Computed values

Formula & Space group & Case & Theory & Remark & Result \\
\hline
fluorinated bixbyite Y2O3(111) bearing 3.1 F per nm² in bridging sites & - & recoil ejection of O from the surface, kick along the outward normal to the O atom, which has 4 O-Y bonds to the surface and lies 1.78 Å below the highest atom, 1.94 nm² cell at 0 K, one trajectory after a recoil of 12.23 eV & r2SCAN molecular dynamics & - & kinetic energy of the O along the normal (at 40.02 fs) 2.92 eV; kinetic energy of the O along the normal (at 49.1 fs) 2.35 eV; kinetic energy of the O along the normal (at 59.05 fs) 1.94 eV; kinetic energy of the O along the normal (at 69.78 fs) 1.67 eV \\
rutile-structured SnO2(110) after surface fluorination to 9.3 F/nm² & - & reaction Sn* + 4 F* + N2H4(g) → Sn vacancy + SnF4(N2H4)(g) at a top Sn atom (originally bonded to 5 O and 1 F), 1.29 nm² cell & r2SCAN+rVV10 & not checked against measurements; sensitive to the slab's thickness & overall reaction energy per atom removed 4.48 eV \\
amorphous In-Ga-Zn oxide (In:Ga:Zn = 3:1:2) & - & Zn atom (bonded to 4 O; 2.45 Å from the defect) at interstitial H (charge +1; as a hydroxyl; nearest metals Zn at 2.4 Å, Zn at 2.5 Å, Zn at 2.7 Å, Zn at 2.8 Å and Ga at 3.1 Å) & LAK on r2SCAN geometries & such values missed their lab check; a learned potential made the glass & quadrupole coupling C_Q of ⁶⁷Zn 24.2 MHz \\
HfO4Zr & #7 & (Mg_Hf–W_Hf) defect complex, an ordered alloy, in its lowest form at each charge & hybrid DFT (HSE06) & its two charges lie on unlike sites or axes; not checked against measurements & transition level above valence band (0/-1) 3.45 eV; pressure coefficient of the transition level's height above the valence band (0/-1) 1 meV/GPa; pressure coefficient of the transition level's depth below the conduction band (0/-1) 10 meV/GPa \\
amorphous In-Ga-Zn oxide (In:Ga:Zn = 10:1:1) & - & In atom (neighbours O at 2.05, 2.07, 2.09, 2.18 and 2.42 Å; nearest metal In at 3.17 Å; 3.77 Å from the defect) at interstitial H (charge +1; as a hydroxyl; nearest metals In at 2.8 Å, Zn at 2.8 Å, In at 2.9 Å, Ga at 3.4 Å and In at 3.7 Å) & DFT (r2SCAN) & not checked against measurements; a learned potential made the glass; includes a lasting rearrangement of the glass; without the cell's charged background, about 0.2 eV higher per unit of positive charge; with the core hole its sign may differ & initial-state In 1s binding-energy shift (relative to its element's mean in the defect-free film) -0.07 eV; initial-state In 1s binding-energy shift (relative to the same atom without the defect) -0.30 eV \\
quartz-type GeO2 & - & (N_O–Y_Ge) defect complex, charge +1, spin 1/2, about C1 symmetry, nucleus: Ge with 4 O at 1.70 to 1.84 Å, 2.73 Å from the atom with the most spin & r2SCAN on HSE06 geometries & a lower, rearranged state exists; the isotropic part lacks core polarization & isotropic ⁷³Ge hyperfine coupling a 6.91 MHz; axial ⁷³Ge hyperfine coupling b (A∥ = a + 2b) -0.28 MHz \\
NiSi & #62 & germanium–oxygen pair, where germanium replaces silicon and oxygen is displaced from the center of a vacant nickel site,, MnP type structure, 96-site supercell & DFT (r2SCAN) & - & Ge-O distance (in the most stable configuration found) 2.95 Å \\
In-Ga-Zn oxide (amorphous, 2:3:1 metal atomic ratio) & - & Ga atom (bonded to 4 O; 3.42 Å from the defect) at interstitial H (charge -1; as a hydroxyl; nearest metals Ga at 2.5 Å, In at 2.6 Å, In at 2.7 Å, In at 3.0 Å and In at 3.2 Å) & DFT (r2SCAN) & such values missed their lab check; a learned potential made the glass; it may ionize in a larger cell; metals trap two of the electrons, and in HSE06 such forms are almost never as stable as charge +1 & quadrupole coupling C_Q of ⁷¹Ga 14.8 MHz; field-gradient asymmetry η 0.77 \\
AuAl2 & Fm-3m & V migration by the vacancy mechanism, on Al's site, paired with a vacancy of Al, rich limits set by the pure elements or spontaneous vacancies, ignoring other compounds & optB86b-vdW on r2SCAN geometries & the same calculation in r2SCAN missed its lab check; diffusion in real samples may be far faster & activation energy of diffusion with equilibrium vacancies (Au-rich) 1.94 eV; activation energy of diffusion with equilibrium vacancies (Al-rich) 2.60 eV \\
InAlP2 & P-4m2 & Si on P's site & hybrid DFT (HSE06) & not converged with the cell's size; a charge may not be stable; not checked against measurements & transition level above valence band (+1/0) 0.03 eV; transition level below conduction band (+1/0) 2.23 eV \\
theta-Al2O3 & C2/m & F on O's site next to Mg on Al's site, charge +1, spin 1/2, on the O site with 3 Al at a mean 1.83 Å and the Al site with 6 O at a mean 1.93 Å, about C1 symmetry, nucleus: O with 3 Al at 1.77 to 1.87 Å, 2.63 Å from the atom with the most spin & DD-PBE0 on HSE06 geometries & HSE06, which gave the structure, may spread the hole too far & isotropic ¹⁷O hyperfine coupling a -10.9 MHz; axial ¹⁷O hyperfine coupling b (A∥ = a + 2b) -8.31 MHz; quadrupole coupling eQVzz/h of ¹⁷O 4.03 MHz; net spin on the atom (in its Voronoi cell) 0.044 electrons \\
2H-WSe2 & P63/mmc & N on Se's site, 2H polytype, at the measured lattice, charge 0, C3v symmetry, local vibrational mode: the highest of 3 & DFT (PBEsol) & - & harmonic wavenumber 576 cm-1 \\